Mo2C (Pbcn, orthorhombic), S interstitial (S_i), S takes a site of C and pushes that atom out, under 1 bar of S2, if no compound forms | PBEsol on rescaled r2SCAN geometries (remark: not checked against measurements; the lowest interstitial has a host atom off its site, which may take a high barrier to reach; in the undisturbed crystal it would dissolve less, bind to vacancies more strongly and perhaps move faster) | log₁₀ c_eq (dissolved S atoms per host atom, T = 100 °C) -32.7 | log₁₀ c_eq (dissolved S atoms per host atom, T = 400 °C) -20.3 | log₁₀ c_eq (dissolved S atoms per host atom, T = 800 °C) -14.6
Ru (P6_3/mmc, hexagonal), S interstitial (S_i), under 1 bar of S2, if no compound forms | r2SCAN+rVV10 on rescaled r2SCAN geometries (remark: not checked against measurements; the small cell strains the interstitial, raising its energy) | log₁₀ c_eq (dissolved S atoms per host atom, T = 100 °C) -50.5 | log₁₀ c_eq (dissolved S atoms per host atom, T = 400 °C) -30.4 | log₁₀ c_eq (dissolved S atoms per host atom, T = 800 °C) -21.0
Ti (P6_3/mmc, hexagonal), S interstitial (S_i), under 1 bar each of H2S and H2, if no compound forms | r2SCAN (remark: not checked against measurements; beyond the dilute limit, so only a formal value) | log₁₀ c_eq (dissolved S atoms per host atom, T = 100 °C) 22.5 | log₁₀ c_eq (dissolved S atoms per host atom, T = 400 °C) 11.2 | log₁₀ c_eq (dissolved S atoms per host atom, T = 800 °C) 6.1
W (Pm-3n), interstitial S, under 1 bar of S2, if no compound forms | RPBE on rescaled r2SCAN geometries (remark: not checked against measurements) | log₁₀ c_eq (dissolved S atoms per host atom, T = 100 °C) -52.1 | log₁₀ c_eq (dissolved S atoms per host atom, T = 400 °C) -31.3 | log₁₀ c_eq (dissolved S atoms per host atom, T = 800 °C) -21.6
TaN (P-62m), interstitial S, S takes a site of N and pushes that atom out, under 1 bar of S2, if no compound forms | RPBE on rescaled r2SCAN geometries (remark: not checked against measurements; the small cell strains the interstitial, raising its energy) | log₁₀ c_eq (dissolved S atoms per host atom, T = 100 °C) -58.8 | log₁₀ c_eq (dissolved S atoms per host atom, T = 400 °C) -34.8 | log₁₀ c_eq (dissolved S atoms per host atom, T = 800 °C) -23.6